Calculated properties

We ran HSEsol on SnY4PTe2 (space group Cmmm) (P2/m-type order, 62% pairs of dissimilar atoms) and found that its density of states N(E) averaged over approximately EF ± 0.4 eV is 0.294 states/eV per atom.
When Al2Ga3InFe6 (space group Cm) is calculated with DFT-r2SCAN, the density of states N(E) averaged over approximately EF ± 0.4 eV is 0.576 states/eV per atom, the spin polarisation in the vicinity of the Fermi level is -44.65 % and the maximum site-projected spin moment is 2.629 μ_B.
When NbFeF6 (space group Fm-3m) (ferromagnetic order) is calculated with vdW-DF2, the density of states N(E) averaged over approximately EF ± 0.4 eV is 0.599 states/eV per atom, the spin polarisation in the vicinity of the Fermi level is -96.39 % and the maximum site-projected spin moment is 3.582 μ_B.
We ran rev-vdW-DF2 on TaSn2VTe7Se (space group Pm) (at p = 4 GPa) and found that its density of states N(E) averaged over approximately EF ± 0.4 eV is 0.508 states/eV per atom.
When Ru6Zn5P (space group Immm) is calculated with DFT-PBEsol, the density of states N(E) averaged over approximately EF ± 0.4 eV is 1.040 states/eV per atom, the polycrystalline shear modulus in the Voigt-Reuss-Hill approximation is 72.15 GPa, the VRH Young's modulus is 193.6 GPa, the Poisson's ratio (Voigt–Reuss–Hill average) is 0.342, the polycrystalline longitudinal sound velocity is 5.415 km s⁻¹ and the isotropic aggregate VS is 2.657 km s⁻¹.
When Au2SnH8 (space group P-1) (uniaxial strain ε = +1.6% along [100]) is calculated with r2SCAN+D3(BJ) (remark: doubtful: the average over energy may be far from the value at the Fermi level itself, and can even change the other way), the density of states N(E) averaged over approximately EF ± 0.4 eV is 0.034 states/eV per atom.
When Mn4TaTi3 (space group Fmmm) is calculated with DFT-PBEsol, the density of states N(E) averaged over approximately EF ± 0.4 eV is 1.044 states/eV per atom.
We ran WC on RhCo2Ni8 (space group C2/m) and found that its density of states N(E) averaged over approximately EF ± 0.4 eV is 1.333 states/eV per atom, its spin polarisation in the vicinity of the Fermi level is -51.51 % and its maximum site-projected spin moment is 1.761 μ_B.
We ran DFT-PBEsol on BiAg2SbSe4 (space group Cmme) and found that its density of states N(E) averaged over approximately EF ± 0.4 eV is 0.217 states/eV per atom.
When PbTiC2 (space group P3m1) is calculated with rev-vdW-DF2, the density of states N(E) averaged over approximately EF ± 0.4 eV is 0.274 states/eV per atom.
When K2ZrTaN6 (space group P4/mmm) (P4/mmm order with 33% unlike pairs) is calculated with optB88-vdW, the density of states N(E) averaged over approximately EF ± 0.4 eV is 1.013 states/eV per atom.
We ran DFT-r2SCAN on Pd8CeLa3Cd4 (space group R-3m) and found that its density of states N(E) averaged over approximately EF ± 0.4 eV is 1.222 states/eV per atom.
When Mo10B4AsP (space group I422) (uniaxial strain ε = +2% along [100]) is calculated with DFT-PBEsol, the density of states N(E) averaged over approximately EF ± 0.4 eV is 0.672 states/eV per atom, the E_strained − E_unstrained is 4.830 meV/atom and the applied uniaxial stress (σ > 0 for tension) is 5.909 GPa.
We ran DFT-PBEsol on Co2Ni3Cu2Al7 (space group Amm2) and found that its density of states N(E) averaged over approximately EF ± 0.4 eV is 0.392 states/eV per atom.
We ran DFT (LDA) on SbGaN2 (space group P-3m1) (in the AlGaN2 lattice) and found that its density of states N(E) averaged over approximately EF ± 0.4 eV is 0.145 states/eV per atom.
We ran vdW-DF2 on Pb2Co (space group Fddd) and found that its density of states N(E) averaged over approximately EF ± 0.4 eV is 0.909 states/eV per atom, its spin polarisation in the vicinity of the Fermi level is -1.53 % and its maximum site-projected spin moment is 0.056 μ_B.